{"formula": "Ba₂TiSnO₆", "sg": "Fm-3m", "case": "neutral V(Ba), 30-atom simulation cell", "xc": "DFT-PBEsol", "remark": "doubtful: the moment doesn't fit the electron count, so bands are partly filled on this k-mesh", "theoretical widest gap near the Fermi level [eV]": 2.860, "theoretical gap between filled and empty levels [eV]": 0.000}
{"formula": "VSn", "sg": "P6/mmm", "case": "(10-10) surface plane, d_slab = 12.5 Å", "xc": "HISS", "density of states within about 0.2 eV of the Fermi level [states/eV per atom]": 0.424}
{"formula": "V₄W", "sg": "R-3m", "xc": "DFT-PBEsol", "volume [Å³ per atom]": 13.5}
{"formula": "InGaTe₃", "sg": "P2₁/c", "xc": "DFT-HSE06", "formation energy [eV per atom]": -0.40}
{"formula": "SrMg₂Zn₉", "sg": "C2/m", "case": "neutral Heᵢ, 36-atom simulation cell", "xc": "DFT-HSE06", "density of states within about 0.4 eV of the Fermi level [states/eV per atom]": 0.250}
{"formula": "Sc4PtNi2Au", "sg": "R-3m", "case": "(11-20) surface, 11.4 Å film", "xc": "MVS", "density of states within about 0.2 eV of the Fermi level [states/eV per atom]": 0.692}
{"formula": "Ti₂ZnGe₃", "case": "(110)-oriented film, approximately 8 Å thick, indexed in the ordered unit cell, with Mn on the outermost Ti sites", "xc": "DFT-PBEsol", "mean distance to the nearest neighbour [Å]": 2.511, "height between the outermost atoms [Å]": 6.692, "distance from a replaced site to the nearest atom of the rest of the film [Å]": 2.351}
{"formula": "Ta₂PdSe₆", "sg": "C2/m", "case": "Bi(Se) (site 2 of 3), 1/18 substitution", "xc": "PET-OMat-S (machine-learned potential)", "remark": "doubtful: it includes the strain energy of another functional's geometry", "substitution energy [eV]": 1.69}
{"formula": "Tl₅Te₃", "sg": "I4/mcm", "case": "P(Te) (10-fold site), 1/12 substitution", "xc": "DFT-r2SCAN", "substitution energy [eV]": 1.85}
{"formula": "Ga₄PAs₂Sb", "sg": "Amm2", "case": "Se(P), 1/4 substitution", "xc": "AM05", "theoretical gap between filled and empty levels [eV]": 0.000}
{"formula": "CrIr₂", "sg": "P-62m", "case": "(10-10) surface plane, d_slab = 6.2 Å", "xc": "DFT-PBEsol", "mean distance to the nearest neighbour [Å]": 2.497, "distance between the film's outermost nuclei [Å]": 4.238, "shortest distance between two atoms [Å]": 2.479}
{"formula": "Ca₃Al₂P₄", "sg": "C2/c", "case": "Pb(Al), 1/8 substitution", "xc": "DFT-HSE06", "theoretical widest gap near the Fermi level [eV]": 0.759, "theoretical gap between filled and empty levels [eV]": 0.494, "net spin moment of the cell [μB]": 1, "largest spin moment on one atom [μB]": 0.120}
{"formula": "V₃Fe₂", "sg": "P4/mmm", "case": "(1 1 0) surface plane, d_slab = 6.1 Å", "xc": "DFT-r2SCAN", "remark": "doubtful", "density of states within about 0.2 eV of the Fermi level [states/eV per atom]": 0.828, "spin polarisation near the Fermi level [%]": -5.54, "largest spin moment on one atom [μB]": 2.049}
{"formula": "Mo₃Cu", "sg": "Pm-3n", "xc": "GAM", "density of states within about 0.4 eV of the Fermi level [states/eV per atom]": 0.936, "shear modulus (Hill average) [GPa]": 105.6, "Young's modulus (Hill average) [GPa]": 273.7, "elastic constant C11 [GPa]": 444.0, "elastic constant C12 [GPa]": 113.4, "elastic constant C44 [GPa]": 77.63}
{"formula": "Cd₅SSe₄", "sg": "I-4", "case": "(1 0 0) surface plane, d_slab = 9.5 Å", "xc": "DFT-HSE06", "mean distance to the nearest neighbour [Å]": 2.515, "distance between the film's outermost nuclei [Å]": 9.423, "shortest distance between two atoms [Å]": 2.366}
{"formula": "FePd₂Ni₅", "sg": "I4/mmm", "case": "(1 0 0) surface plane, d_slab = 9.1 Å", "xc": "DFT-HSE06", "net magnetic moment [μB per atom]": 1.05}
{"formula": "Sn₂Cr₃Se₈", "sg": "C2/m", "case": "neutral V(Sn), 26-atom simulation cell", "xc": "HSEsol", "net spin moment of the cell [μB]": 15.55, "largest spin moment on one atom [μB]": 3.286}
{"formula": "Ba₃Au", "sg": "Cmcm", "xc": "DFT-r2SCAN", "lattice constant a [Å]": 4.408, "lattice constant b [Å]": 15.12, "lattice constant c [Å]": 11.80, "density [g/cm³]": 5.144, "mean distance to the nearest neighbour [Å]": 3.313, "shortest distance between two atoms [Å]": 3.268}
{"formula": "chromium(III) nitride", "sg": "I4/m", "xc": "SG4", "density of states within about 0.4 eV of the Fermi level [states/eV per atom]": 0.718}
{"formula": "CoZnO₂", "sg": "Pc", "case": "F(O) (next to 3 Co and 1 Zn), 1/16 substitution", "xc": "DFT-PBEsol", "lattice constant a [Å]": 3.186, "lattice constant b [Å]": 5.502, "lattice constant c [Å]": 6.080, "mean distance from the doped site to its 4 nearest neighbours [Å]": 2.314, "change in volume per atom [%]": 0.075}
{"formula": "CaGa₃Al", "sg": "I4mm", "case": "(1 0 0) surface plane, d_slab = 6.5 Å", "xc": "LDA+SOC", "work function [eV]": 4.22}
{"formula": "NaYCoWO6", "sg": "P21", "case": "neutral Y vacancy, 40-atom cell, from the pure elements", "xc": "DFT-r2SCAN", "formation energy [eV]": 10.20}
{"formula": "BaMgO2", "sg": "Pnma", "case": "(001) surface, 18.0 Å film", "xc": "vdW-DF", "remark": "doubtful: it includes the strain energy of another functional's geometry", "surface energy [J/m²]": 1.14}
{"formula": "Sc6Ir5Pt", "sg": "Cmmm", "case": "(010) surface, 6.6 Å film", "xc": "DFT (LDA)", "density of states within about 0.2 eV of the Fermi level [states/eV per atom]": 0.561}